HCHO on an a-HfO2 surface with an OH density of 6.7 nm⁻² (coverage 0.84 per nm², intact) was studied in r2SCAN+rVV10 (remark: one small patch, and a learned potential made the glass; at best metastable, as a reacted form is lower in r2SCAN+rVV10; a bond of the surface opens), where its surface deformation energy equals 2.00 eV, its distortion energy of the adsorbate, E_dist,ads equals 1.50 eV, its interaction energy between the distorted adsorbate and distorted surface equals -4.48 eV, its nonlocal dispersion contribution to the adsorption energy equals -0.15 eV, its change in vibrational zero-point energy (ZPE) due to adsorption equals 0.17 eV and its harmonic wavenumber of the highest-frequency adsorbate mode equals 2988 cm-1.
Within r2SCAN+rVV10, pyrrole adsorbed on amorphous SiO2 with 2.1 OSiMe3 and 2.1 OH per nm² (coverage 0.69 per nm², intact) (remark: distant slab atoms move, so it may depend on the cell's size; one small patch, and a learned potential made the glass; the surface is metastable, as it has a lower form) is found to have a surface deformation energy of 0.10 eV, a distortion energy of the adsorbate, E_dist,ads of 0.01 eV, an interaction energy between the distorted adsorbate and distorted surface of -0.71 eV and a nonlocal dispersion contribution to the adsorption energy of -0.36 eV.
AsH3 at the CH3-terminated Si(111) surface, one CH3 per topmost Si (coverage 0.87 per nm², intact) was studied in r2SCAN+rVV10, where its surface deformation energy equals 0.00 eV, its distortion energy of the adsorbate, E_dist,ads equals 0.00 eV, its interaction energy between the distorted adsorbate and distorted surface equals -0.15 eV, its nonlocal dispersion contribution to the adsorption energy equals -0.10 eV, its change in vibrational zero-point energy (ZPE) due to adsorption equals 0.02 eV and its harmonic wavenumber of the highest-frequency adsorbate mode equals 2197 cm-1.
Within r2SCAN+rVV10, Me2O adsorbed on hydroxylated α-Al2O3(0001), with 15.3 bridging OH per nm² (coverage 0.73 per nm², intact) is found to have a surface deformation energy of 0.04 eV, a distortion energy of the adsorbate, E_dist,ads of 0.01 eV, an interaction energy between the distorted adsorbate and distorted surface of -0.57 eV and a nonlocal dispersion contribution to the adsorption energy of -0.20 eV.
Within r2SCAN+rVV10, H adatom on clean Ru(10-10) (coverage 1.09 per nm²) is found to have a surface deformation energy of 0.02 eV, an interaction energy between the distorted adsorbate and distorted surface of -3.00 eV, a nonlocal dispersion contribution to the adsorption energy of -0.04 eV, a change in vibrational zero-point energy (ZPE) due to adsorption of 0.15 eV and a harmonic wavenumber of the highest-frequency adsorbate mode of 1229 cm-1.